According to DFT-r2SCAN, O interstitial in a metal–insulator–metal stack of amorphous Al2O3 with Mo(110) electrodes (8.8 Å from the electrode's outer plane at interface 1, in the amorphous Al2O3, 8.9×10¹³ per cm²) (remark: one site in one model; includes another atom's leaving its site; includes a wider rearrangement of the stack; a lone defect's would differ; only one void was searched; not checked against measurements) has a formation energy with E_F at the electrode Fermi level, relative to O2 molecules of -4.17 eV.
At the DFT-HSE06 level, Nb substituting for Hf in a TiN(001)/monoclinic HfO2(010)/TiN(001) stack carrying 3.7 extra O atoms per nm² (2.9 Å from the electrode surface plane at interface 1, coordinated by 6 O, 9.4×10¹³ cm⁻²) (remark: one site in one model; a hybrid's energy for a metal is a doubtful reference; not checked against measurements) shows a formation energy at the electrode's Fermi level (against bcc Nb and hcp Hf) of 2.87 eV.
According to DFT-HSE06, interstitial N in a stack of amorphous HfO2 between W(110) electrodes with 6.2 more O per nm² (interface 1, 1.3 Å from the electrode's surface plane, 8.8×10¹³ /cm²) (remark: one site in one model; includes a wider rearrangement of the stack; not checked against measurements) has a formation energy with E_F at the electrode Fermi level, relative to N2 molecules of -1.72 eV.
According to LAK, F_i in an m-HfO2(001) stack with TaC(001) electrodes on both sides (interface 1, 2.3 Å from the electrode's surface plane, 7.5×10¹³ /cm²) (remark: one site in one model; not checked against measurements) has a formation energy with E_F at the electrode Fermi level, relative to F2 molecules of -4.80 eV.
At the DFT-r2SCAN level, O interstitial in an electrode/dielectric/electrode stack of (010)-oriented monoclinic HfO2 between Mo(110) (interface 2, 1.4 Å from the electrode's surface plane, 9.4×10¹³ /cm²) (remark: one site in one model; not checked against measurements) shows a formation energy with E_F at the electrode Fermi level, relative to O2 molecules of -4.92 eV.
At the DFT-r2SCAN level, interstitial H in a stack of monoclinic HfO2(001) between TaN(001) electrodes (3.3 Å inside the electrode from interface 1, 7.5×10¹³ per cm²) (remark: one site in one model; includes a wider rearrangement of the stack; not checked against measurements) shows a formation energy with E_F at the electrode Fermi level, relative to H2 molecules of 0.79 eV.
According to DFT-HSE06, an O vacancy in a sandwich of monoclinic HfO2(001) between Ti3AlC(001) electrodes (monoclinic HfO2 region, 7.5 Å away from the last atomic plane of the electrode at interface 2, bonded to 3×Hf, 7.5×10¹³ cm⁻²) (remark: one site in one model; includes a false magnetism of the electrode; not checked against measurements) has a formation energy with E_F at the electrode Fermi level, relative to O2 molecules of 6.53 eV, a scavenging energy for moving this site's O to an interstitial site inside the electrode (negative = favourable) of 2.54 eV, a scavenging energy for moving this site's O into an existing C vacancy in the electrode (negative = favourable) of 1.27 eV and an O transfer energy from this site to the nearer interface (negative = favourable) of 1.23 eV.
At the LAK level, interstitial O in a heterostructure of monoclinic ZrO2(010) between TiN(001) electrodes carrying 5.5 extra O per square nanometre (interface 1, 4.3 Å between the defect and the outermost electrode plane, in m-phase ZrO2, 9.2·10¹³ cm⁻²) (remark: one site in one model; the defect moves or rebonds away from this site; includes a wider rearrangement of the stack; only one void was searched; not checked against measurements) shows a formation energy with E_F at the electrode Fermi level, relative to O2 molecules of -1.44 eV.
According to DFT-r2SCAN, interstitial C in a stack of amorphous HfO2 between Ru(0001) electrodes (1.0 Å from the electrode's outer plane at interface 1, 10.5×10¹³ per cm²) (remark: one site in one model; not checked against measurements) has a formation energy at the electrode's Fermi level (against graphite) of 0.10 eV.
At the DFT-HSE06 level, N on O's site in a stack of orthorhombic Hf0.5Zr0.5O2 between TiN(111) electrodes with 5.6 more O per nm² (4.0 Å from the electrode's outer plane at interface 1, in the orthorhombic Hf0.5Zr0.5O2, at a site bonded to 2 Hf + 1 Zr, 6.3×10¹³ per cm²) (remark: one site in one model; run without spin; not checked against measurements) shows a defect formation energy at the electrode Fermi level, referenced to N2 and O2 molecules of 2.50 eV.
According to DFT-PBEsol, the N_O substitution in the W(110)/amorphous SiO2/W(110) sandwich containing 1.8 extra O per nm² (1.3 Å from the outermost electrode layer at interface 1, site with 1 Si + 2 W nearest neighbours, areal density 8.8×10¹³ cm⁻²) (remark: one site in one model; not checked against measurements) has a defect formation energy at the electrode Fermi level, referenced to N2 and O2 molecules of 1.84 eV.
At the DFT-r2SCAN level, V_O in a TiN(001)/a-Al2O3/TiN(001) stack (site in the amorphous Al2O3 film with 3 Al bonds, 5.3 Å from the electrode's outermost plane at interface 2, 8.6×10¹³ cm⁻²) (remark: one site in one model; not checked against measurements) shows a formation energy with E_F at the electrode Fermi level, relative to O2 molecules of 6.04 eV, an energy of O uptake by the electrode from this site onto an interior N site, the N relocating towards or into the interface (negative when downhill) of 6.74 eV, a scavenging energy for moving this site's O into an existing N vacancy in the electrode (negative = favourable) of 1.43 eV and an O transfer energy from this site to the nearer interface (negative = favourable) of 1.64 eV.
At the DFT-r2SCAN level, H on O's site in a stack of amorphous Al2O3 between Ru(0001) electrodes (1.1 Å from the electrode's outer plane at interface 1, at a site bonded to 2 Al + 1 Ru, 10.5×10¹³ per cm²) (remark: one site in one model; the defect moves or rebonds away from this site; not checked against measurements) shows a defect formation energy at the electrode Fermi level, referenced to H2 and O2 molecules of 3.36 eV.
According to DFT-HSE06, H substituting for O in a stack of amorphous SiO2 sandwiched between TiN(001) electrodes, with 1.7 nm⁻² of excess O (2.0 Å from the outermost electrode layer at interface 1, site with 2 Si + 1 Ti nearest neighbours, areal density 8.6×10¹³ cm⁻²) (remark: one site in one model; not checked against measurements) has a defect formation energy at the electrode Fermi level, referenced to H2 and O2 molecules of 5.07 eV.
At the LAK level, interstitial O in a stack of amorphous SiO2 between Ru(0001) electrodes with 1.1 more O per nm² (3.5 angstrom beneath interface no. 1 within the electrode, 10.5×10¹³ per square centimetre) (remark: one site in one model; not checked against measurements) shows a formation energy with E_F at the electrode Fermi level, relative to O2 molecules of 0.87 eV.
At the DFT-HSE06 level, interstitial O in a stack of amorphous SiO2 between Mo(110) electrodes with 1.8 more O per nm² (3.3 angstrom beneath interface no. 1 within the electrode, 8.9×10¹³ per square centimetre) (remark: one site in one model; includes a wider rearrangement of the stack; not checked against measurements) shows a formation energy with E_F at the electrode Fermi level, relative to O2 molecules of -0.61 eV.
At the DFT-HSE06 level, F on O's site in a stack of amorphous Al2O3 between Pt(111) electrodes (2.5 Å from the electrode's outer plane at interface 1, at a site bonded to 2 Al + 1 Pt, 9.9×10¹³ per cm²) (remark: one site in one model; run without spin; not checked against measurements) shows a defect formation energy at the electrode Fermi level, referenced to F2 and O2 molecules of -1.07 eV.
At the DFT-HSE06 level, an O vacancy in a stack of amorphous Al2O3 between TaN(001) electrodes with 4.8 more O per nm² (9.5 Å from the electrode's outer plane at interface 1, in the amorphous Al2O3, at a site bonded to 2 Al, 8.0×10¹³ per cm²) (remark: one site in one model; includes a wider rearrangement of the stack; not checked against measurements) shows a formation energy with E_F at the electrode Fermi level, relative to O2 molecules of 5.79 eV, a scavenging energy for moving this site's O to an interstitial site inside the electrode (negative = favourable) of 5.32 eV and an O transfer energy from this site to the nearer interface (negative = favourable) of 3.42 eV.
According to DFT-r2SCAN, O vacancy in amorphous SiO2 stack with Pt(111) electrodes (site in the amorphous SiO2 film with 2 Si bonds, 5.8 Å from the electrode's outermost plane at interface 1, 9.9×10¹³ cm⁻²) (remark: one site in one model; includes a wider rearrangement of the stack; not checked against measurements) has a formation energy with E_F at the electrode Fermi level, relative to O2 molecules of 5.39 eV, a scavenging energy for moving this site's O to an interstitial site inside the electrode (negative = favourable) of 6.15 eV and an O transfer energy from this site to the nearer interface (negative = favourable) of 3.70 eV.
At the DFT-r2SCAN level, interstitial H in a stack of amorphous Ta2O5 between TiN(001) electrodes (1.1 Å from the electrode's outer plane at interface 1, 8.6×10¹³ per cm²) (remark: one site in one model; not checked against measurements) shows a formation energy with E_F at the electrode Fermi level, relative to H2 molecules of 0.46 eV.
According to DFT-HSE06, O interstitial in an electrode/dielectric/electrode stack of (010)-oriented monoclinic HfO2 between Pt(111) (interface 2, 9.6 Å between the defect and the outermost electrode plane, in m-phase HfO2, 9.4·10¹³ cm⁻²) (remark: one site in one model; a lone defect's would differ; includes a false magnetism of the electrode; far spins add noise; only one void was searched; not checked against measurements) has a formation energy with E_F at the electrode Fermi level, relative to O2 molecules of 0.85 eV.
According to DFT-HSE06, F on O's site in a stack of amorphous HfO2 and amorphous SiO2 between TiN(001) electrodes with 1.7 more O per nm² (2.1 Å from the electrode's outer plane at interface 2 (with the amorphous SiO2), at a site bonded to 1 Si + 1 Ti, 8.6×10¹³ per cm²) (remark: one site in one model; not checked against measurements) has a defect formation energy at the electrode Fermi level, referenced to F2 and O2 molecules of -0.09 eV.
According to LAK, N on O's site in a stack of amorphous Al2O3 between W(110) electrodes (1.4 Å from the outermost electrode layer at interface 1, site with 1 Al + 3 W nearest neighbours, areal density 8.8×10¹³ cm⁻²) (remark: one site in one model; not checked against measurements) has a defect formation energy at the electrode Fermi level, referenced to N2 and O2 molecules of 2.18 eV.